DFT results

- ordered Cd0.5Hg0.5S in C2: PBE mean distance from the S site to its first shell of neighbours 2.650 Å
- Ge2Sb2S5 in Cm: r2SCAN mean distance from the S site to its first shell of neighbours 2.798 Å
- BiSbS3 in P21/m: PBE+D3(BJ) mean distance from the S site to its first shell of neighbours 2.816 Å
- SbS2 in C2/c: PBEsol mean distance from the S site to its first shell of neighbours 2.558 Å
- GaAlS3 in C2/m: PBE mean distance from the S site to its first shell of neighbours 2.395 Å
- Zr3TiO6S2 in Pm: r2SCAN mean distance from the S site to its first shell of neighbours 2.527 Å
- HfS2 in P21/c: PBE mean distance from the S site to its first shell of neighbours 2.612 Å
- PbGe3S4 in Pm: r2SCAN+rVV10 mean distance from the S site to its first shell of neighbours 2.443 Å
- WMoS6 in P21: PBEsol mean distance from the S site to its first shell of neighbours 2.219 Å
- NaCuH2S2 in C2: PBEsol mean distance from the S site to its first shell of neighbours 1.375 Å